First-principles data

## GeSnC (P3m1)
GGA-PBEsol results
crystal density: 6.235 g cm⁻³
average nearest-neighbor distance ⟨dNN⟩: 2.164 Å
a-axis lattice constant: 3.294 Å
c-axis length: 11.53 Å
average Sn-site bond length (first coordination sphere): 2.148 Å

## Mn2Fe2CoNi3 (P4mm), +3% biaxial strain in the (001) plane
GGA-PBEsol results
cell volume per atom: 11 Å^3/atom

## Co2PtNi (C2/m), under biaxial strain of +3.6% in the (001) plane
GGA-PBEsol results
remark: doubtful
E(ε) − E(0): 30.69 meV atom⁻¹

## Ta5NbN6 (Cm)
PET-MAD-S 1.6 (machine-learned potential) results
remark: without LO-TO splitting
top zone-centre optical mode: 703 cm^-1

## AsScSe2Te (R3m)
PBE+D3(BJ) results
theoretical bandgap: 0.3 eV

## Pt3PdSi4 (Pm), +2.25% biaxial (010) strain at constant perpendicular cell length
GGA-PBE results
theoretical bandgap: 0.0 eV

## AuHg3 (P6_3/mmc)
DFT-LDA results
remark: doubtful
mean density of states in a window of roughly ±0.2 eV centred on EF: 0.341 states/eV per atom

## Pb2HfZrO6 (I4mm), under biaxial strain of -2% in the (110) plane
PET-OMat-S (machine-learned potential) results
E(ε) − E(0): 9.818 meV atom⁻¹
avg. in-plane stress (+ = tension): -5.681 GPa

## CoNi3Ge2Si2 (Pm), under biaxial strain of +0.8% in the (010) plane
GGA-PBE results
cell volume per atom: 13 Å^3/atom

## LiAg3Ir2O6 (C2/m), -3% uniaxial strain along [010], other dimensions held
GGA-PBE results
mean density of states in a window of roughly ±0.4 eV centred on EF: 0.485 states/eV per atom
spin polarization ratio near the Fermi energy: -41.15 %
largest local magnetic moment (spin contribution): 0.627 Bohr magnetons
E(ε) − E(0): 5.111 meV atom⁻¹
uniaxial stress (tension positive): -3.685 GPa

## IrCoSi2 (P2_1)
GGA-PBE results
average Si-site bond length (4 nearest neighbors): 2.427 Å

## Ba2TiSnO6 (P4/mmm)
GGA-PBE results
theoretical bandgap: 2.1 eV